We ran HSE06-D3(BJ)//r2SCAN+rVV10 on the etch step (*O)2Si(OH)2 + HF(g) + HF(g) → (*O)SiF(OH)2 + *OH + HF(g) (HF breaking the Si-O back bond, with a second HF as the proton's relay) on a-SiO₂ with 4.1 OH/nm² (initial first coordination shell of one Si: four O neighbors at 1.60, 1.63, 1.64, 1.64 Å, in-plane cell area 1.45 nm²) (remark: r2SCAN+rVV10 missed its lab check on barriers; a higher saddle may lie on the way; one patch of a glass that a learned potential made; one site of one small amorphous model; the surface is metastable, as it has a lower form) and found that its intrinsic barrier from the adsorbed state is 1.47 eV, its transition state energy with respect to the separated reactants is 0.21 eV and its backward barrier from the adsorbed product state is 0.79 eV. When the reaction O-H* + (O)2TiCl2* → (O)3TiCl* + HCl (later ligand exchange; following O-H* + TiCl4 → O-TiCl3* + HCl and then O-H* + O-TiCl3* → (O)2TiCl2* + HCl; the grafted Ti is bonded to two O and one OH of the surface) on hydroxylated α-Al₂O₃(0001) surface (15.3 bridging OH nm⁻²) (surface cell area 1.37 nm²) is calculated with rev-vdW-DF2//r2SCAN+rVV10 (remark: r2SCAN+rVV10 missed its lab check on barriers; a higher saddle may lie on the way; a lower path may exist; the products lie above the transition state; the saddle covers only part of the step), the reaction barrier is 0.39 eV and the maximum uphill energy along the full pathway through desorption, from any state to any later one is 0.98 eV. We ran r2SCAN+rVV10 on the reaction O-H* + O-AlMe2* → (O)2AlMe* + CH4 (later ligand exchange; following O-H* + AlMe3 → O-AlMe2* + CH4; the grafted Al is bonded to one O and one OH of the surface) on hydroxylated monoclinic HfO2(-111), with 2.3 terminal OH and 2.3 bridging OH per nm² (1.31 nm² cell) (remark: this method missed its lab check on barriers) and found that its energy barrier is 1.31 eV and its backward activation energy from the adsorbed product complex is 1.19 eV. We ran rev-vdW-DF2 on r2SCAN+rVV10 geometries on the reaction Ge-Ge + H2 → Ge-H + H-Ge of one molecule with one Ge-Ge bond in GeSe in the amorphous state (selected typical bond: 2.55 Å, target Ge coordination: 2 Se and 2 Ge, leaving Ge coordination: 3 Se and 1 Ge, angles to the bond at the leaving atom: 105°, 115°, 132°) (remark: barely checked against measurements; a learned potential made the glass; other bonds change too; probably about 0.2 eV too low, to judge by coupled cluster on molecules; a higher saddle may lie on the way) and found that its activation energy relative to the molecule's lowest-energy state next to the bond is 0.81 eV. We ran HSE06-D3(BJ)//r2SCAN+rVV10 with a ωB97M-V cluster correction on the reaction Si-H* + AlMe3 → Si-AlMe2* + CH4 (ligand exchange on a hydrogen-ended surface) on Si(110), with one H on each top Si atom (1.25 nm² cell) (remark: not checked against measurements) and found that its barrier height ΔE‡ referenced to the adsorbed reactant state is 1.42 eV, its TS energy relative to isolated reactants is 0.92 eV, its backward activation energy from the adsorbed product complex is 1.69 eV and its maximum rise in energy from any state to a later one on the full reaction and desorption profile is 1.42 eV. We ran r2SCAN+rVV10 on the reaction AlMe2(OiPr) → AlMe(OiPr)* + Me* (dissociative adsorption) on clean amorphous InGaZnO₄ surface (1.16 nm² surface cell) (remark: this method missed its lab check on barriers; a lower path may exist; one patch of a glass that a learned potential made) and found that its barrier height ΔE‡ referenced to the adsorbed reactant state is 0.34 eV, its TS energy relative to isolated reactants is -3.09 eV and its activation energy of the backward reaction is 0.11 eV. We ran r2SCAN+rVV10 on the etch step *Zn + *SH + HBr(g) → *Zn-Br + H2S(g) (HBr turning SH into H2S; once the site has reacted with 1 HBr) on adsorbate-free zinc-blende ZnS(110) surface (surface unit cell of 1.22 nm²) (remark: not checked against measurements; a higher saddle may lie on the way; a lower path may exist; the barrier may be largely the molecule's release from another site; the saddle may be that of another motion) and found that its intrinsic barrier from the adsorbed state is 0.92 eV, its transition state energy with respect to the separated reactants is 0.27 eV, its backward barrier from the adsorbed product state is 1.53 eV and its effective activation energy Ea,eff (largest uphill climb from any state to a later one, desorption included) is 1.02 eV. When the reaction Pb (adatom) + Ge (top layer) → Pb (top layer) + Ge (adatom) (an adatom's exchange into the top layer) on unpassivated, adsorbate-free Ge(001) surface, 2×1 (surface cell area 2.56 nm²) is calculated with RPBE//r2SCAN+rVV10 (remark: not checked against measurements), the reaction barrier is 1.23 eV and the barrier for the reverse reaction is 0.99 eV. When the etch step (*Ge)(*GeF)2GeF + MeOH(g) → (*Ge)(*GeF)2Ge(OCH3) + HF(g) (MeOH replacing F) on Ge(110) with one F bonded to every outermost Ge atom (surface unit cell of 1.36 nm²) is calculated with RPBE//r2SCAN+rVV10 (remark: r2SCAN+rVV10 missed its lab check on barriers), the intrinsic barrier from the adsorbed state is 0.64 eV, the transition state energy with respect to the separated reactants is 0.52 eV, the backward barrier from the adsorbed product state is 0.22 eV and the effective activation energy Ea,eff (largest uphill climb from any state to a later one, desorption included) is 0.64 eV. We ran rev-vdW-DF2//r2SCAN+rVV10 on the etch step NF3(g) → 2 F (each on 3 Ta) + NF (on 3 Ta) (NF3 breaking its N-F bond) on bare θ-TaN(0001), Ta-terminated (surface unit cell of 0.89 nm²) (remark: not checked against measurements; its electronic state is in doubt; the surface is metastable, as it has a lower form) and found that its intrinsic barrier from the adsorbed state is -0.02 eV, its transition state energy with respect to the separated reactants is -0.41 eV and its maximum energy climb along the reaction path, from any state to a later one is 0.00 eV. We ran rev-vdW-DF2//r2SCAN+rVV10 on the reaction O-H* + InMe3 → O-InMe2* + CH4 (first ligand exchange) on hydroxylated monoclinic-phase ZrO₂(001) at 7.5 bridging OH per nm² (1.07 nm² surface cell) (remark: r2SCAN+rVV10 missed its lab check on barriers) and found that its barrier height ΔE‡ referenced to the adsorbed reactant state is 0.43 eV, its TS energy relative to isolated reactants is -0.49 eV, its backward activation energy from the adsorbed product complex is 1.63 eV and its maximum rise in energy from any state to a later one on the full reaction and desorption profile is 0.43 eV. When the etch step (*N)3Si(NH2) + HF(g) → (*N)3SiF + NH3(g) (HF replacing NH2, with a neighbouring group of the surface as the proton's relay) on a-Si₃N₄ (NH₂ areal density = 4.3 nm⁻², NH areal density = 4.3 nm⁻²) (initial d(Si-N) = 1.72, 1.75, 1.77, 1.77 Å at the reacting Si, 1.72 Å bond broken, cell area 1.16 nm²) is calculated with HSE06-D3(BJ)//r2SCAN+rVV10 with a CCSD(T) cluster correction (remark: r2SCAN+rVV10 missed its lab check on barriers; its edge-sharing tetrahedra may be unusually reactive; one patch of a glass that a learned potential made; one site of one small amorphous model; the surface is metastable, as it has a lower form), the ΔE‡ relative to the adsorbed reactants is 1.36 eV, the TS energy relative to isolated reactants is 0.54 eV, the backward barrier from the surface-bound products is 1.75 eV and the largest forward energy span between any two states of the reaction profile, including desorption is 1.36 eV. We ran HSE06-D3(BJ)//r2SCAN+rVV10 on the reaction H2O(g) → OH* + H* (dissociative adsorption) at the two atoms of one dimer (bare As and bare As) on InAs(001)-β2(2×4), clean (one of the top dimers, in-plane cell area 2.96 nm²) (remark: r2SCAN+rVV10 missed its lab check on barriers; a higher saddle may lie on the way; the adsorbed state is at another site) and found that its forward reaction barrier from the adsorbed state is 2.85 eV. We ran r2SCAN+rVV10 on the reaction NH3(g) → NH2* + H* (dissociative adsorption; NH2 goes to the Ge atom and H to the Sn atom) at neighbouring atoms of two dimers in one row (bare Ge and bare Sn) on clean Ge(001)-2×1 (2.56 nm² cell) (remark: this method missed its lab check on barriers) and found that its forward reaction barrier from the adsorbed state is 1.51 eV, its ETS relative to separated reactants is 0.30 eV and its barrier for the reverse reaction is 0.72 eV. When the reaction Ge-S + H2S → Ge-SH + H-S of one molecule with one Ge-S bond in amorphous GeS2 (at the bond with the lowest transition state found) is calculated with r2SCAN on r2SCAN+rVV10 geometries (remark: barely checked against measurements; a learned potential made the glass; probably about 0.2 eV too low, to judge by coupled cluster on molecules; the attacked bond doesn't fully break), the activation energy relative to the molecule's lowest-energy state next to the bond is 0.82 eV. When the reaction O-Hf(C5H5)(NMe2)2* + H2O → O-Hf(C5H5)(NMe2)(OH)* + HNMe2 (co-reactant's ligand exchange; following O-H* + HfCp(NMe2)3 → O-Hf(C5H5)(NMe2)2* + HNMe2; the grafted Hf is bonded to one O and one OH of the surface) on hexagonal La₂O₃(0001) hydroxylated to 10.0 OH/nm² (surface cell area 1.20 nm²) is calculated with ωB97M-V//r2SCAN+rVV10 (remark: r2SCAN+rVV10 missed its lab check on barriers; the barrier may be largely the molecule's release from another site), the activation barrier, largest rise from a minimum to a saddle is 0.25 eV and the ETS relative to separated reactants is -0.53 eV.